Calculated properties

| compound | symmetry | system | lab value | theory | remark | result |
|---|---|---|---|---|---|---|
| Br6 Na3 Sm1 | R-3, no. 148 | - | - | HSE | doubtful | calculated band gap 2.65 eV |
| Ba1 Cu2 O2 | I41/amd, no. 141 | zinc substitutional on copper (ZnCu), 1 in every 12 substituted | - | HSE | doubtful: the moment doesn't fit the electron count, so bands are partly filled on this k-mesh | calculated widest gap near the Fermi level 2.249 eV; calculated gap between filled and empty levels 0.000 eV; net spin moment of the cell 0.737 μB; largest spin moment on one atom 0.118 μB |
| Sb1 Se1 Zr1 | C2/m, no. 12 | lead substitutional on antimony (PbSb), 1 in every 10 substituted | - | GGA-PBEsol | - | substitution energy 0.93 eV |
| Ag1 Ga4 In1 Te8 | C2, no. 5 | arsenic substitutional on tellurium (AsTe) (site 1 of 4), with 12.5% arsenic | - | r²SCAN | - | lattice constant a 8.568 Å; lattice constant b 11.88 Å; lattice constant c 8.520 Å; mean distance from the doped site to its 3 nearest neighbours 2.504 Å; change in volume per atom -4.497 % |
| Ge2 Ni2 Pd1 Ti1 | P4mm, no. 99 | arsenic substitutional on germanium (AsGe) (next to 4 Ni, 4 Pd and 1 Ti), 1 in every 8 substituted | - | HSE12 | - | density of states within about 0.4 eV of the Fermi level 0.269 states/eV per atom; spin polarisation near the Fermi level 5.83 %; net spin moment of the cell 7.774 μB; largest spin moment on one atom 0.885 μB |
| Al1 Ca1 Ge1 Pt2 | P4/nmm, no. 129 | neutral calcium on the aluminum site (CaAl), supercell size: 30 atoms | - | HSE12s | - | density of states within about 0.4 eV of the Fermi level 0.424 states/eV per atom |
| ScAlO3 perovskite | Pnma | Br substituting for O (site 1 of 2), 1 in 24 | - | HSE | - | lattice constant a 5.195 Å; lattice constant b 7.601 Å; lattice constant c 4.952 Å; mean distance from the doped site to its 4 nearest neighbours 2.432 Å; change in volume per atom 5.688 % |
| Mo1 Ru7 (11-20) surface | P-6m2, no. 187 | slab thickness = 4.1 Å | - | HISS | - | calculated band gap 0.00 eV |
| Br6 Na1 Rb2 Rh1 | P-3m1, no. 164 | - | - | PET-MAD-S 1.6 (machine-learned potential) | - | energy of formation -1.52 eV/atom |
| Al2 Mg6 Sr1 | P4/mmm, no. 123 | calcium substitutional on strontium (CaSr), 1 in every 4 substituted | - | rev-vdW-DF2 | - | density of states within about 0.4 eV of the Fermi level 0.420 states/eV per atom |
| Mg1 O4 Ti2 | Cmcm, no. 63 | - | Mg1 O4 Ti2 (spinel, Fd-3m): density = 4.05 g/cm³ (pycnometry) | r²SCAN | - | density 4.478 g/cm³; mean distance to the nearest neighbour 2.026 Å; lattice constant a 2.879 Å; lattice constant b 9.563 Å; lattice constant c 9.915 Å; mean distance from Mg to its 6 nearest neighbours 2.154 Å |
| Ta2NbCN2 | Cm | W substituting for Ta (site 2 of 4), 1 in 12 | - | r²SCAN | - | lattice constant a 7.699 Å; lattice constant b 2.975 Å; lattice constant c 11.77 Å; mean distance from the doped site to its 6 nearest neighbours 2.219 Å; change in volume per atom -0.473 % |
| Au2Cu8Ge | C2/m | (100) surface, 12.6 Å film | - | MS-B86bl | doubtful: it includes the strain energy of another functional's geometry | surface energy 1.12 J/m2 |
| HfTi4S10 | P-3m1 | neutral Ti interstitial, 60-atom cell | - | rev-vdW-DF2 | - | calculated gap between filled and empty levels 0.000 eV |
| Ag2 Cd1 P2 S6 | - | neutral phosphorus on the silver site (PAg) in a sheet, supercell size: 33 atoms | - | LDA | doubtful | electron affinity 4.41 eV |
| Bi2 Ni1 O6 (001) surface | P42/mnm, no. 136 | slab thickness = 9.8 Å | - | r²SCAN | - | density of states within about 0.2 eV of the Fermi level 0.312 states/eV per atom; largest spin moment on one atom 0.386 μB |
| ordered Mg0.25Cd0.5Hg0.25Te | P3m1, no. 156 | - | - | MACE-MPA-0+D3(BJ) (machine-learned potential) | - | volume 34.7 Å³/atom |
| C1 Hf3 N2 Nb1 (010) surface | Imm2, no. 44 | slab thickness = 11.3 Å | - | vdW-DF-cx | - | work function 3.00 eV |
| TaW2Mo | Immm | (010) surface, 8.9 Å film | - | HSE | - | calculated band gap 0.00 eV |
| Ag2 Cl3 Li1 | I4/mmm, no. 139 | - | - | GGA-PBEsol | - | lattice constant a 3.800 Å; lattice constant c 16.12 Å; density 4.694 g/cm³; mean distance to the nearest neighbour 2.650 Å; mean distance from Li to its 6 nearest neighbours 2.662 Å |
| InAg | Pmma | - | - | r²SCAN+SOC | - | density of states within about 0.4 eV of the Fermi level 0.277 states/eV per atom |
| Al8 Fe4 Np1 | I4/mmm, no. 139 | silicon substitutional on aluminum (SiAl) (14-fold site), with 6.25% silicon | - | LDA | - | density of states within about 0.4 eV of the Fermi level 1.229 states/eV per atom; spin polarisation near the Fermi level 10.69 %; net spin moment of the cell 12.25 μB; largest spin moment on one atom 3.283 μB |
| K3 Nb1 O2 Se2 | Fmm2, no. 42 | - | - | rMS-RPBEl | - | volume 33.2 Å³/atom |
| Cu1 Mg1 Sc1 Zn1 (110) surface | F-43m, no. 216 | slab thickness = 4.5 Å | - | HSE | - | density of states within about 0.2 eV of the Fermi level 0.415 states/eV per atom |
| Be1 C1 Mg1 | F-43m, no. 216 | - | - | PET-MAD-S 1.6 (machine-learned potential) | - | volume 9.9 Å³/atom |
| SnGe5Te6 | Pm | neutral Te interstitial, 24-atom cell, from the pure elements | - | LDA | doubtful: it includes the strain energy of another functional's geometry | defect formation energy 1.46 eV |
| Zr4NiGa | P4/mcc | (101) surface, 6.1 Å film | - | HSE | - | density of states within about 0.2 eV of the Fermi level 0.762 states/eV per atom |
| La1 Lu3 O6 | Cm, no. 8 | - | - | r²SCAN | - | energy of formation -3.74 eV/atom |
| Hf2Ir2Co2InGa | P-4m2 | Pb substituting for In, 1 in 4 | - | r²SCAN | - | density of states within about 0.4 eV of the Fermi level 0.299 states/eV per atom; spin polarisation near the Fermi level 71.94 %; net spin moment of the cell 9.122 μB; largest spin moment on one atom 1.387 μB |
| Al1 Na1 P2 Se6 | - | freestanding sheet | - | TM | - | calculated widest gap near the Fermi level 2.420 eV; calculated gap between filled and empty levels 2.420 eV |
| CsCl-type PdIn | - | cobalt substitutional on palladium (CoPd), 1 in every 16 substituted | - | GGA-PBEsol | - | density of states within about 0.4 eV of the Fermi level 0.380 states/eV per atom; spin polarisation near the Fermi level -6.16 %; net spin moment of the cell 0.554 μB; largest spin moment on one atom 0.745 μB |
| O2 Rb1 Tm1 (11-20) surface | R-3m, no. 166 | slab thickness = 3.4 Å | - | r²SCAN | - | surface energy 0.69 J/m2 |